CsCu2NbTe4 (Pna21) was studied in r²SCAN+rVV10, where its number of 5p electrons per cesium atom in filled states equals 6.0, its occupied Cs 5p band center relative to the valence band maximum equals -8.74 eV, its number of 3d electrons per copper atom in filled states equals 9.8, its occupied Cu 3d band center relative to the valence band maximum equals -2.50 eV, its number of 4d electrons per niobium atom in filled states equals 4.3 and its occupied Nb 4d band center relative to the valence band maximum equals -2.49 eV. Within r2SCAN, Nb4ZnGeC2 (P-6m2) is found to have a number of 4p electrons per germanium atom in filled states of 2.8, an occupied Ge 4p band center relative to the Fermi level of -3.29 eV, a number of 2p electrons per carbon atom in filled states of 3.2 and an occupied C 2p band center relative to the Fermi level of -4.59 eV. C9H10ClNO3 (Cc) was studied in r²SCAN+rVV10, where its number of 2p electrons per nitrogen atom in filled states equals 4.1, its occupied N 2p band center relative to the valence band maximum equals -5.73 eV, its number of 3p electrons per chlorine atom in filled states equals 5.1 and its occupied Cl 3p band center relative to the valence band maximum equals -2.18 eV. Within r2SCAN, Sc11Nb3O24 (P1) is found to have a number of 3d electrons per scandium atom in filled states of 1.2, an occupied Sc 3d band center relative to the valence band maximum of -2.53 eV, a number of 4d electrons per niobium atom in filled states of 2.5, an occupied Nb 4d band center relative to the valence band maximum of -3.83 eV, a number of 2p electrons per oxygen atom in filled states of 4.9 and an occupied O 2p band center relative to the valence band maximum of -2.12 eV. Within r2SCAN, K4HfO4 (P-1) is found to have a number of 3p electrons per potassium atom in filled states of 6.0, an occupied K 3p band center relative to the valence band maximum of -12.21 eV, a number of 5d electrons per hafnium atom in filled states of 2.0, an occupied Hf 5d band center relative to the valence band maximum of -1.46 eV, a number of 2p electrons per oxygen atom in filled states of 5.1 and an occupied O 2p band center relative to the valence band maximum of -0.85 eV. RbKZn2Sb2 (P-3m1) was studied in r²SCAN+rVV10, where its number of 4p electrons per rubidium atom in filled states equals 6.0, its occupied Rb 4p band center relative to the valence band maximum equals -11.93 eV, its number of 3p electrons per potassium atom in filled states equals 6.0, its occupied K 3p band center relative to the valence band maximum equals -14.55 eV, its number of 3d electrons per zinc atom in filled states equals 10 and its occupied Zn 3d band center relative to the valence band maximum equals -7.30 eV. K3Na2IrO6 (C2/m) was studied in r2SCAN, where its number of 3p electrons per potassium atom in filled states equals 5.9, its occupied K 3p band center relative to the Fermi level equals -13.11 eV, its number of 5d electrons per iridium atom in filled states equals 5.9, its occupied Ir 5d band center relative to the Fermi level equals -5.61 eV, its number of 2p electrons per oxygen atom in filled states equals 5.0 and its occupied O 2p band center relative to the Fermi level equals -2.39 eV. C12H12BiI3N2 (P-1) was studied in r²SCAN+rVV10, where its number of 2p electrons per nitrogen atom in filled states equals 3.5, its occupied N 2p band center relative to the valence band maximum equals -4.95 eV, its number of 1s electrons per hydrogen atom in filled states equals 0.7, its occupied H 1s band center relative to the valence band maximum equals -5.98 eV, its number of 2p electrons per carbon atom in filled states equals 2.8 and its occupied C 2p band center relative to the valence band maximum equals -5.24 eV. ZrZnGaAl (Pmmm) was studied in r2SCAN, where its number of 4p electrons per gallium atom in filled states equals 2.4, its occupied Ga 4p band center relative to the Fermi level equals -3.63 eV, its number of 3p electrons per aluminum atom in filled states equals 2.3 and its occupied Al 3p band center relative to the Fermi level equals -3.79 eV. Sc4MgRu (P4/mmm) was studied in r2SCAN, where its number of 3d electrons per scandium atom in filled states equals 1.9, its occupied Sc 3d band center relative to the Fermi level equals -1.12 eV, its number of 4d electrons per ruthenium atom in filled states equals 7.6 and its occupied Ru 4d band center relative to the Fermi level equals -2.00 eV. Within r²SCAN+rVV10, 3R-Ta2CS2 is found to have a number of 5d electrons per tantalum atom in filled states of 3.8, a number of 2p electrons per carbon atom in filled states of 3.4, an occupied C 2p band center relative to the Fermi level of -5.11 eV, a number of 3p electrons per sulfur atom in filled states of 4.4 and an occupied S 3p band center relative to the Fermi level of -3.71 eV. Within r2SCAN, Hf4AuPN2 (P-6m2) is found to have a number of 2p electrons per nitrogen atom in filled states of 4.1 and an occupied N 2p band center relative to the Fermi level of -5.60 eV.